According to r²SCAN, orthorhombic CaNb15N16 (Fmm2) has a net magnetization of 0.00 Bohr magnetons per atom.
At the r²SCAN+rVV10 level, Hf2MoO6 (P-1) shows a net magnetization of 0.00 Bohr magnetons per atom.
At the r²SCAN level, tetragonal Zr2Ag (I4/mmm) shows a net magnetization of 0.00 Bohr magnetons per atom.
At the HSE06+D3 level, ZrTe2Br2 (C2/m) shows a net magnetization of 0.00 Bohr magnetons per atom.
At the r²SCAN+rVV10 level, P4S4 (P21/c) shows a net magnetization of 0.00 Bohr magnetons per atom.
According to r²SCAN, orthorhombic Sr2Cd3 (Cmcm) has a net magnetization of 0.00 Bohr magnetons per atom.
At the r²SCAN+rVV10 level, Ba2GaGe (Amm2) (remark: the magnetic order is undecided) shows a net magnetization of 0.16 Bohr magnetons per atom.
According to HSE06+D3, monoclinic Cs3BP2 (C2/c) has a net magnetization of 0.00 Bohr magnetons per atom.
At the HSE level, TeSO4 (Cc) shows a net magnetization of 0.00 Bohr magnetons per atom.
According to r²SCAN+D4, rhombohedral Hf2AsTe2 (R-3m) has a net magnetization of 0.00 Bohr magnetons per atom.
At the r²SCAN+rVV10 level, orthorhombic Sc5As4Se (Immm) shows a net magnetization of 0.00 Bohr magnetons per atom.
At the r²SCAN level, orthorhombic Pt31HfS32 (Imm2) shows a net magnetization of 0.00 Bohr magnetons per atom.